{"formula": "a-InGaO (In:Ga = 1:5)", "case": "Ga atom (bonded to 4 O at 1.83 to 1.86 Å) (the highest in coupling of 3 such), defect-free, quenched sample 3", "xc": "LAK on r2SCAN geometries", "remark": "such values missed their lab check; a learned potential made the glass", "nuclear quadrupole coupling constant C_Q of ⁷¹Ga [MHz]": 13.8}
{"formula": "a-GaZnO (Ga:Zn = 2:1)", "case": "Ga atom (bonded to 4 O; 3.90 Å from the defect) at interstitial H (charge -1; as H on metal; nearest metals Ga at 1.6 Å, Zn at 2.1 Å, Zn at 2.8 Å, Ga at 2.9 Å and Zn at 3.5 Å)", "xc": "LAK on r2SCAN geometries", "remark": "such values missed their lab check; a learned potential made the glass; usually not the lowest form at this charge; includes a lasting rearrangement of the glass", "nuclear quadrupole coupling constant C_Q of ⁷¹Ga [MHz]": 33.5}